Computed values

[HSE06] C (Fd-3m), Fe on C's site, charge +1, spin 1/2, about D2d symmetry, nucleus: Fe with 4 C at 1.75 Å, part of the defect and with the most spin (remark: transition-metal guests' couplings missed their lab check; the orbital term is left out, and may be large): ⁵⁷Fe principal HFCC (least of the three by magnitude) = -21.4 MHz, ⁵⁷Fe principal HFCC (middle of the three by magnitude) = -21.4 MHz, largest-magnitude principal component of A(⁵⁷Fe) = 42.4 MHz, core polarisation contribution to the ⁵⁷Fe Fermi contact coupling = -39.5 MHz
[HSE06] MgO (Fm3̄m, cubic), iron at the magnesium position, charge -1, spin 3/2, about D2h symmetry, nucleus: Fe with 6 O at 2.22 to 2.23 Å, part of the defect and with the most spin (remark: transition-metal guests' couplings missed their lab check; the orbital term is left out, and may be large): ⁵⁷Fe principal HFCC (least of the three by magnitude) = -16.5 MHz, ⁵⁷Fe principal HFCC (middle of the three by magnitude) = -19.9 MHz, largest-magnitude principal component of A(⁵⁷Fe) = -29.5 MHz, core polarisation contribution to the ⁵⁷Fe Fermi contact coupling = -30.6 MHz